| compound | space group | system | method | electron affinity (EA) [eV] |
|---|---|---|---|---|
| Y2Si2O7 | P21/m | (011) surface, ending in O over O, from the bulk band edges | HSE | 1.9 |
| B3Ca4LiN6 (1 0 0) surface | Im-3m | a half-occupied layer of Ca termination above N, from the bulk band edges | HSE | -0.7 |